First-principles data

With MS2, we obtain for antifluorite K2Te a CBM effective mass of 0.33 m0.
Calculations on orthorhombic HfSi3O8 (#65) with PBEsol yield a CBM effective mass of 0.75 m0.